Calculated properties

Ga$_4$HfPt$_2$Zr (#38), under 4 GPa pressure by r2SCAN => D(E) averaged from about 0.2 eV below to about 0.2 eV above E$_F$ 0.331 states/eV per atom
HfZrCo2Zn (Imm2), +2.25% uniaxial strain along [010] by LDA => D(E) averaged from about 0.2 eV below to about 0.2 eV above E$_F$ 0.911 states/eV per atom
Ta3InB (Pm-3m) by PBEsol => D(E) averaged from about 0.2 eV below to about 0.2 eV above E$_F$ 1.038 states/eV per atom, polarization-averaged intraband plasma energy 3.617 eV, mean ρ$_0$ × λ over crystal directions 10.38 10⁻¹⁶ Ω m²
hcp Al (P63/mmc), +1.6% uniaxial strain along [0001] by MS2 => D(E) averaged from about 0.2 eV below to about 0.2 eV above E$_F$ 0.407 states/eV per atom, mean Fermi velocity ⟨v$_F$⟩ 15.37 10⁵ m/s, uniaxial tensile stress (negative in compression) 0.830 GPa
Ir$_2$Ni (#71) by SG4 => D(E) averaged from about 0.2 eV below to about 0.2 eV above E$_F$ 1.102 states/eV per atom, mean Fermi velocity ⟨v$_F$⟩ 3.694 10⁵ m/s, polarization-averaged intraband plasma energy 6.217 eV, mean ρ$_0$ × λ over crystal directions 6.000 10⁻¹⁶ Ω m²
HgMn$_2$Y (#160) by AM05 (remark: doubtful: a missing or small moment may come from starting with too little spin, or none) => D(E) averaged from about 0.2 eV below to about 0.2 eV above E$_F$ 1.107 states/eV per atom, mean Fermi velocity ⟨v$_F$⟩ 1.885 10⁵ m/s, maximum local spin moment 0.000 μB
GaNY$_3$ (#221), +1.6% strain along [001], no Poisson relaxation by HSE06 => D(E) averaged from about 0.2 eV below to about 0.2 eV above E$_F$ 0.340 states/eV per atom, E$_{strain}$ 3.227 meV atom⁻¹, uniaxial tensile stress (negative in compression) 2.985 GPa
Sc3NiCu2 (Cmmm), +1.5% biaxial strain in the (001) plane by HSE06 => D(E) averaged from about 0.2 eV below to about 0.2 eV above E$_F$ 0.494 states/eV per atom, E$_{strain}$ 3.991 meV atom⁻¹, mean biaxial stress (tension positive) 2.634 GPa
NTiZr$_2$ (#194) by MS-PBEl => D(E) averaged from about 0.2 eV below to about 0.2 eV above E$_F$ 0.816 states/eV per atom
4H-Ag (#194), +2.4% strain along [11$\bar{2}$0], no Poisson relaxation by PBEsol => D(E) averaged from about 0.2 eV below to about 0.2 eV above E$_F$ 0.277 states/eV per atom, mean Fermi velocity ⟨v$_F$⟩ 13.42 10⁵ m/s, E$_{strain}$ 4.758 meV atom⁻¹, uniaxial tensile stress (negative in compression) 3.690 GPa
C$_4$V$_3$Zr (#25) by PBEsol => D(E) averaged from about 0.2 eV below to about 0.2 eV above E$_F$ 0.554 states/eV per atom, G$_H$ 57.17 GPa, isotropic Young's modulus in the Voigt–Reuss–Hill (VRH) scheme 156.7 GPa, polycrystalline Poisson's ratio ν (Hill average) 0.370, longitudinal wave speed c$_L$ in a polycrystal 7.460 km/s, aggregate shear-wave velocity V$_S$ 3.388 km/s
B$_2$V (#166), uniaxial [0001] strain of -1.6% by PBEsol => D(E) averaged from about 0.2 eV below to about 0.2 eV above E$_F$ 0.184 states/eV per atom, E$_{strain}$ 4.118 meV atom⁻¹, uniaxial tensile stress (negative in compression) -10.16 GPa